Simulation summary

Ag4TeO5 in I4/m, holes
functional: HSE06 + SOC
Seebeck coefficient at 600 K (doping 1e+18 per cm³): 798 μV/K
Seebeck coefficient at 600 K (doping 1e+19 per cm³): 632 μV/K
Seebeck coefficient at 600 K (doping 1e+20 per cm³): 435 μV/K
Seebeck coefficient at 600 K (doping 1e+21 per cm³): 239 μV/K

TcSCl3 in P-1, No. 2
functional: r²SCAN+rVV10
nearest neighbours (S–S): 2.01 Å
nearest neighbours (Tc–Cl): 2.26 Å